Simulation summary

At the DFT (PBEsol) level, hexagonal Ti₂PSb in P6₃/mmc shows a reflectance at 589 nm of 42.03 %, a refractive index at 589 nm of 3.085, an extinction coefficient at 589 nm of 2.145, a refractive index at 193 nm of 1.656 and an extinction coefficient at 193 nm of 2.433.
At the SCAN level, tetragonal Pb₃HgTe₄ in P4/mmm (2 GPa) shows a reflectance at 589 nm of 64.11 %, a refractive index at 193 nm of 1.296 and an extinction coefficient at 193 nm of 1.268.
According to MN12-L, YAu4Hg2 in I4/mmm has a reflectance at 589 nm of 64.62 %, a refractive index at 589 nm of 2.670, an extinction coefficient at 589 nm of 4.089, a refractive index at 193 nm of 1.121 and an extinction coefficient at 193 nm of 1.622.
At the DFT (r2SCAN) level, MgZnSiAl2 in I4mm shows a reflectance at 589 nm of 54.77 %, a refractive index at 589 nm of 5.446, an extinction coefficient at 589 nm of 2.572 and an extinction coefficient at 193 nm of 2.290.
At the DFT (r2SCAN) level, Rh3Sn4 in R-3m shows a reflectance at 589 nm of 56.36 %, a refractive index at 589 nm of 2.395, an extinction coefficient at 589 nm of 3.229, a refractive index at 193 nm of 1.393 and an extinction coefficient at 193 nm of 2.562.
At the OFR2 level, monoclinic CrMoIr₂ in P2/m shows a reflectance at 589 nm of 64.50 %, a refractive index at 589 nm of 5.126, an extinction coefficient at 589 nm of 4.498, a refractive index at 193 nm of 1.010 and an extinction coefficient at 193 nm of 2.829.
At the DFT (PBEsol) level, orthorhombic Mo₂PtCo₅ in Amm2 shows a reflectance at 589 nm of 67.18 % and a refractive index at 193 nm of 1.085.
According to DFT (r2SCAN), SnPTe3 in P21/m (on the lattice of SnAsTe3) has a reflectance at 589 nm of 52.07 %, a refractive index at 589 nm of 3.370, an extinction coefficient at 589 nm of 3.004, a refractive index at 193 nm of 0.992 and an extinction coefficient at 193 nm of 1.918.
According to DFT (PBEsol), trigonal CoAg₂Cu₃Sn₆ in P3m1 has a reflectance at 589 nm of 72.14 %, a refractive index at 589 nm of 2.432, an extinction coefficient at 589 nm of 4.810, a refractive index at 193 nm of 0.813 and an extinction coefficient at 193 nm of 2.001.
At the sX-LDA level, monoclinic BaSrO₄ in C2/m (4 GPa) shows a reflectance at 589 nm of 9.412 %, a refractive index at 589 nm of 1.885, an extinction coefficient at 589 nm of 0.000, a refractive index at 193 nm of 2.112 and an extinction coefficient at 193 nm of 0.062.
According to DFT (r2SCAN), tetragonal SrCoHgGa₂ in P4/mmm has a reflectance at 589 nm of 54.42 %, an extinction coefficient at 589 nm of 3.064, a refractive index at 193 nm of 1.006 and an extinction coefficient at 193 nm of 1.814.
At the mBEEF level, TiP-type HfAs in P6₃/mmc ((0001) plane strained biaxially by +2%) shows a reflectance at 589 nm of 49.33 %, a refractive index at 589 nm of 2.774, an extinction coefficient at 589 nm of 2.767, a refractive index at 193 nm of 1.885 and an extinction coefficient at 193 nm of 2.393.
At the DFT (PBEsol) level, tetragonal InAlTe₂ in I4/mcm (C2/c symmetry prior to optimization) shows a reflectance at 589 nm of 48.19 %, a refractive index at 589 nm of 5.171, an extinction coefficient at 589 nm of 1.355, a refractive index at 193 nm of 1.030 and an extinction coefficient at 193 nm of 2.371.
According to DFT (r2SCAN), CaIrAu in Imma has a reflectance at 589 nm of 57.64 %, a refractive index at 589 nm of 2.655, an extinction coefficient at 589 nm of 3.422, a refractive index at 193 nm of 1.486 and an extinction coefficient at 193 nm of 1.233.
At the rev-vdW-DF2 level, trigonal Ga₂B₂N₃As in P3m1 (6 GPa) shows a reflectance at 589 nm of 59.23 %, a refractive index at 589 nm of 1.359, an extinction coefficient at 589 nm of 2.787, a refractive index at 193 nm of 1.310 and an extinction coefficient at 193 nm of 1.687.
At the vdW-DF2 level, A15 Nb3Si in Pm-3n shows a reflectance at 589 nm of 58.46 %, a refractive index at 589 nm of 3.747, an extinction coefficient at 589 nm of 3.681, a refractive index at 193 nm of 1.921 and an extinction coefficient at 193 nm of 2.712.
According to DFT (r2SCAN), hexagonal Nb₄GaC₂P in P6̄m2 (3 GPa) has a reflectance at 589 nm of 48.24 %, a refractive index at 589 nm of 3.642, an extinction coefficient at 589 nm of 2.568, a refractive index at 193 nm of 2.314 and an extinction coefficient at 193 nm of 2.323.
According to DFT (PBEsol), tetragonal ZrAgGe in P4/nmm (same cell size and shape as ZrCuGe) has a reflectance at 589 nm of 48.15 %, a refractive index at 589 nm of 3.533, an extinction coefficient at 589 nm of 2.590, a refractive index at 193 nm of 2.176 and an extinction coefficient at 193 nm of 1.955.
According to DFT (PBEsol), tetragonal Rb₃CrO₄ in I4̄2m has a reflectance at 589 nm of 10.09 %, a refractive index at 589 nm of 1.931, an extinction coefficient at 589 nm of 0.013, a refractive index at 193 nm of 1.918 and an extinction coefficient at 193 nm of 1.079.
At the DFT (r2SCAN) level, hexagonal WNi₇ in P6̄m2 shows a reflectance at 589 nm of 64.24 %, a refractive index at 589 nm of 3.981, an extinction coefficient at 589 nm of 4.441, a refractive index at 193 nm of 1.147 and an extinction coefficient at 193 nm of 1.794.
At the DFT (PBEsol) level, tetragonal Ti₃Fe₄Ga in P4/mmm shows a reflectance at 589 nm of 60.74 % and a refractive index at 193 nm of 1.044.
At the LAK level, cubic Ba₂TiTaO₆ in Fm3̄m shows a reflectance at 589 nm of 5.115 %, a refractive index at 589 nm of 1.571, an extinction coefficient at 589 nm of 0.111, a refractive index at 193 nm of 2.175 and an extinction coefficient at 193 nm of 1.131.
At the DFT (r2SCAN) level, trigonal Hf₂Ni₄ZnGa in P3̄m1 shows a reflectance at 589 nm of 47.31 %, a refractive index at 589 nm of 2.612, an extinction coefficient at 589 nm of 2.605, a refractive index at 193 nm of 1.418 and an extinction coefficient at 193 nm of 2.248.
According to AK13, InB3N2P2 in Pmm2 has a reflectance at 589 nm of 28.18 %, a refractive index at 589 nm of 2.748, an extinction coefficient at 589 nm of 1.121, a refractive index at 193 nm of 2.395 and an extinction coefficient at 193 nm of 0.677.
At the OFR2 level, In6N2P3Sb in Pm shows a reflectance at 589 nm of 30.72 %, a refractive index at 589 nm of 3.171, an extinction coefficient at 589 nm of 0.955, a refractive index at 193 nm of 1.405 and an extinction coefficient at 193 nm of 2.361.
At the DFT (PBEsol) level, tetragonal YRuIn₅ in P4/mmm shows a reflectance at 589 nm of 54.19 %, a refractive index at 589 nm of 3.546, an extinction coefficient at 589 nm of 3.208, a refractive index at 193 nm of 0.901 and an extinction coefficient at 193 nm of 2.405.
According to DFT (PBEsol), rhombohedral Nb₂Os₃Sn₂ in R3m (uniaxial [0001] strain of -3%, laterally clamped) has a reflectance at 589 nm of 55.75 %, a refractive index at 589 nm of 5.629, an extinction coefficient at 589 nm of 2.635, a refractive index at 193 nm of 1.514 and an extinction coefficient at 193 nm of 2.599.
At the DFT-LDA level, tetragonal WRuCu in I4mm shows a reflectance at 589 nm of 54.38 %, a refractive index at 589 nm of 4.346, an extinction coefficient at 589 nm of 3.086, a refractive index at 193 nm of 1.258 and an extinction coefficient at 193 nm of 2.807.
At the rSCAN level, orthorhombic Ti₂TaAl₃ in Cmmm shows a reflectance at 589 nm of 50.41 %, a refractive index at 589 nm of 2.920, an extinction coefficient at 589 nm of 2.861, a refractive index at 193 nm of 2.178 and an extinction coefficient at 193 nm of 2.493.
At the rSCAN level, trigonal HfMn₃Ga₈ in P3m1 shows a reflectance at 589 nm of 66.33 %, a refractive index at 589 nm of 3.551, an extinction coefficient at 589 nm of 4.634, a refractive index at 193 nm of 0.806 and an extinction coefficient at 193 nm of 2.676.
According to hybrid DFT (HSE06), rhombohedral KRbSn₂O₃ in R3̄m (remark: doubtful: the k-mesh, or the interpolation on it, may be too coarse) has a reflectance at 589 nm of 12.39 %, a refractive index at 589 nm of 2.053 and an extinction coefficient at 589 nm of 0.229.
According to DFT (PBEsol), Ti2Rh2ZnGa in C2/m has a reflectance at 589 nm of 52.35 %, an extinction coefficient at 589 nm of 3.028, a refractive index at 193 nm of 1.261 and an extinction coefficient at 193 nm of 2.114.